Crystal & Symmetry & Case & Theory & Remark & Result \\
\hline
Sc(acac)3 adsorbed on Sc/Si-terminated ScSi(010) (axes c < a < b) & - & acac: acetylacetonate & detailed balance with unit sticking on RPBE//rev-vdW-DF2 & the same calculation in rev-vdW-DF2 missed its lab check on binding energies; the program warned about an electronic state & log10 k_des(200 °C) in s⁻¹ -1.7; log10 k_des(300 °C) in s⁻¹ 2.5; log10 k_des(400 °C) in s⁻¹ 5.4 \\
product complex of the gas-phase protolysis Mo(CH2CHCH2)Cp(CO)2 + CH3OH → Mo(CH3O)Cp(CO)2 + CH3CHCH2 & - & singlet & PBE0-D3(BJ)//ωB97X-D3(BJ) & not checked against measurements & H − H(separated reactants) at 298 K 14.6 kJ/mol \\
L12 TaRh3 & Pm-3m & - & r²SCAN + Boltzmann transport & this method missed its lab check & phonon-limited electron mean free path at 295 K, calculated as ρλ divided by the phonon-limited resistivity 12.1 nm; λe (current-weighted, T = 295 K) 14.2 nm \\
α-quartz SiO2 & - & nitrogen–fluorine defect pair (N_O–F_i), charge -1, C1 symmetry, atom: the defect's N, with 2 Si as neighbours & DFT-r2SCAN & - & largest eigenvalue of the on-site force-constant matrix (all other atoms held fixed) 43.9 eV/Å²; middle eigenvalue of the on-site force-constant matrix with all other atoms held fixed 13.4 eV/Å²; self-force constant along the softest principal axis with the rest of the lattice frozen 7.03 eV/Å² \\
CHF3/freestanding 1L-MoS2 with V_S in the top S plane at a concentration of 1 per 16 sites of that plane & - & coverage 0.72 per nm², intact & r²SCAN+rVV10 & not checked against measurements & energy of adsorption, negative when adsorption is favorable -0.23 eV \\
rutile TiO2 & P42/mnm & titanium-site sodium (Na_Ti) & DFT-r2SCAN & - & distance between Na and its nearest neighbor O in the +1 charge state 2.11 Å; Na off-site displacement, q = +1 0.11 Å \\
ZrO2:Y (Pca2₁, 6.25% cation-site substitution, 1.56% of O sites vacant for charge balance) & - & stress-free, one quasi-random Zr30Y2O63 cell, single domain, axis 1 the long one and 3 along the polarization as counted from fluorite & DFT-HSE06 & not checked against measurements & piezoelectric coefficient d33 -1.4 pm/V; piezoelectric coefficient d31 -3.3 pm/V; piezoelectric coefficient d32 -2.7 pm/V; piezoelectric coefficient d15 -3.5 pm/V; piezoelectric coefficient d24 7.5 pm/V; effective thin-film piezoelectric constant d33,f, clamped in plane, along c -3.09 pm/V \\
vacant O site near the junction of SiO2 with the (111) surface of Si & - & 2.5 Å into the amorphous SiO2 from interface 2, at a site bonded to 2 Si & DFT-r2SCAN & one site in one model; one charge is only metastable; a lower state of another sort isn't counted; the same calculation in HSE06 missed its lab check & Fermi energy relative to the Si VBM at which charge states +1 and 0 are equally stable -2.64 eV \\
TiB2 & P6/mmm & Ru on Ti's site, rich limits set by the pure elements or spontaneous vacancies, ignoring other compounds & RPBE on r²SCAN geometries & not checked against measurements; may not be converged with the cell's size & solution energy of Ru under Ti-rich conditions, relative to bulk Ru 3.75 eV; solution energy of Ru under B-rich conditions, relative to bulk Ru 0.65 eV \\
p(2×1)-O/Mo(110) (0.5 ML, threefold hollow) & - & C atom (in CH3O3S; bonded to 3 H and S) of reacted MeSO3H (split into CH3O3S (on Mo) and H (on O)), coverage 0.89 per nm² & r²SCAN on r²SCAN+rVV10 geometries & other products may be lower & Q_Bader of C (ground state) -0.15 e \\
polar orthorhombic (Pca2_1) ZrO2, Y on 6.25% of cation sites, compensating O vacancies on 1.56% of O sites, uncompensated O vacancies on 1.56% of O sites & - & stress-free, one quasi-random Zr30Y2O62 cell, uniform polarization reversal with oxygen crossing the cation planes, through Pbcm & DFT-r2SCAN & the same calculation in r2SCAN+rVV10 missed its lab check; real films switch at far lower fields & ideal coercive field from the steepest point of the switching energy profile, forward 15.5 MV/cm; intrinsic switching field from the maximum slope of the energy path, backward 14.2 MV/cm \\
amorphous In-Ga-Zn-O (In:Ga:Zn = 1:1:4) & - & O atom (bonded to 1 In, 1 Ga and 1 Zn; 2.57 Å from the defect) at interstitial H (charge -1; as H on metal; nearest metals Ga at 1.6 Å, In at 2.2 Å, Zn at 2.5 Å, In at 3.4 Å and Ga at 3.5 Å) & HSE06 on r²SCAN geometries & such values missed their lab check; a learned potential made the glass; usually not the lowest form at this charge; includes a lasting rearrangement of the glass & C_Q (e²qQ/h) of ¹⁷O 5.50 MHz \\
wurtzite InN & P63mc & O on N's site, charge +1, no free-carrier scattering, 1e20 defects/cm³ & PBEsol (partly with r²SCAN force constants) + T-matrix and Boltzmann transport & the same calculation in r2SCAN missed its lab check on dopants that give free carriers; the defect's scattering is probably a little low; the host's gap nearly or wholly closes in this functional & average phonon-defect scattering rate at 0.5 THz due to force-constant changes only 0.0015 ns⁻¹; average phonon-defect scattering rate at 1 THz due to force-constant changes only 0.033 ns⁻¹; average phonon-defect scattering rate at 1.5 THz due to force-constant changes only 0.22 ns⁻¹; average phonon-defect scattering rate at 2 THz due to force-constant changes only 1.0 ns⁻¹; average phonon-defect scattering rate at 3 THz due to force-constant changes only 8.1 ns⁻¹; average phonon-defect scattering rate at 4 THz due to force-constant changes only 6.1 ns⁻¹ \\
otherwise H-covered 4H-SiC(0001) with bilayer steps & - & reaction SiH3CH3(g) → SiH2CH3* + H* (dissociative adsorption; SiH2CH3 goes to the C atom and H to the Si atom) at an atom of a step's edge and a top atom bonded to it (bare C and bare Si), 2.62 nm² cell & HSE06-D3(BJ)//r²SCAN+rVV10 & not checked against measurements & adsorption energy of the reactant before it reacts (negative values mean binding) -0.78 eV; overall reaction energy, from the separated reactants to the product -2.89 eV \\
non-polar orthorhombic (Pbcn) Hf0.5Zr0.5O2 with Ce on 6.25% of the cation sites & - & clamped to the polar phase's (111) plane at +2% biaxial strain, in its own lowest orientation, one quasi-random Hf15Zr15Ce2O64 cell & r²SCAN+rVV10 & not checked against measurements & calculated energy band gap (counting any defect levels) 2.4 eV \\
SrRh2Ge2 & I4/mmm & r2SCAN structure & r²SCAN + Boltzmann transport with a constant mean free path & this method missed its lab check; the mean Hall coefficient's sign depends on the scattering that is assumed; the bands' parts of the mean Hall coefficient nearly cancel, so unequal scattering could change even its sign & ordinary Hall coefficient R0 at 295 K in a weak field parallel to a (negative for electron-like carriers) 2.95 ×10⁻¹⁰ m³/C; initial slope dρ_H/dB of the ordinary Hall resistivity at 295 K for B ∥ c (negative if electron-like) -10.0 ×10⁻¹⁰ m³/C; orientationally averaged weak-field ordinary Hall coefficient at 295 K -1.38 ×10⁻¹⁰ m³/C \\
Li–O pair (neutral atoms, isolated) & - & lowest electronic state found, relative to the separate atoms & scalar-relativistic MP2 & not checked against measurements & interaction energy at a separation of 1.2 Å -1.227 eV; interaction energy at a separation of 1.3 Å -2.381 eV \\
bixbyite In2O3 & Ia-3 & indium-site chromium (Cr_In), on the In site with 6 O neighbours at a mean 2.19 Å, net spin 1 μB at charge +2 and 2 μB at charge +1 & DD-r²SCAN & the host also self-traps holes; such values missed their lab check & E_abs for hole photoemission to the valence band from q = +2 (vertical) 2.09 eV \\
gaseous AlMe2(AsH3) & - & name: (arsine)dimethylaluminium & binary-encounter-Bethe (BEB) theory on Hartree-Fock orbitals with an ωB97M-V threshold & not checked against measurements & total electron ionization cross section at 50 eV 15.0 Å²; total electron ionization cross section at 70 eV 15.0 Å²; total electron ionization cross section at 100 eV 14.0 Å²; total electron ionization cross section at 200 eV 10.4 Å²; total electron ionization cross section at 500 eV 5.82 Å²; total electron ionization cross section at 1000 eV 3.45 Å² \\
TaN & P-6m2 & vacancy-assisted silver migration, on N's site, paired with a vacancy of N & optB86b-vdW on r²SCAN geometries & not checked against measurements; an upper bound; activation energies built on it missed their lab check & migration barrier within the (001) plane 3.59 eV; Em (3D), upper bound 4.61 eV; E_saddle,max (solute hops) − E_min (solute–vacancy pair) 1.32 eV \\
(2,4-dimethylpentadienyl)(ethylcyclopentadienyl)ruthenium adsorbed on bare TiN(100) & - & coverage 0.86 per nm², intact & rev-vdW-DF2 & the same calculation in r2SCAN+rVV10 missed its lab check & energy of adsorption, negative when adsorption is favorable -0.86 eV \\
gaseous BMe(AsH3) & - & name: (arsine)(methyl)boron & ωB97M-V//ωB97X-D3(BJ) & a ground state's spin is unsure & electronic energy difference (triplet minus singlet) 0.50 eV \\
hydrogen-passivated Ge(100)-2×1 surface with one hydrogen atom on each dimer atom & - & etch step (*Ge)2(*GeH)GeF + HF(g) → (*Ge)2GeF2 + *GeH2 (HF breaking the Ge-Ge dimer bond), 1.28 nm² cell & transition-state theory on HSE06-D3(BJ)//r²SCAN+rVV10 & r2SCAN+rVV10 missed its lab check on barriers & common logarithm of the rate in s⁻¹ per empty site for crossing the barrier from the gas at 1 Torr and 25 °C -14.5; common logarithm of the rate in s⁻¹ per empty site for crossing the barrier from the gas at 1 Torr and 250 °C -6.8; common logarithm of the rate in s⁻¹ per empty site for crossing the barrier from the gas at 1 Torr and 600 °C -2.6; log10 of the elementary-step rate constant in s⁻¹ from the adsorbed state at T = 25 °C -11.4; log10 of the elementary-step rate constant in s⁻¹ from the adsorbed state at T = 250 °C -1.0; log10 of the elementary-step rate constant in s⁻¹ from the adsorbed state at T = 600 °C 4.5 \\
clean Ru(0001) surface & - & reaction HfI4 → HfI3* + I* at a full inhibitor layer of (dimethylamino)trimethylsilane (bound by SiMe3(NMe2) → SiC5H14N* + ½ H2; 1.9 per nm²), 1.57 nm² cell & r²SCAN+rVV10 & not checked against measurements; from a constrained structure, not a true saddle; the inhibitors move aside, over an unknown barrier; the top may be a constrained point on the way into the layer & ΔETS (vs. separated reactants) -0.56 eV; transition-state energy difference between the inhibited and uninhibited surfaces (inhibited − uninhibited, each at its best site) 5.02 eV \\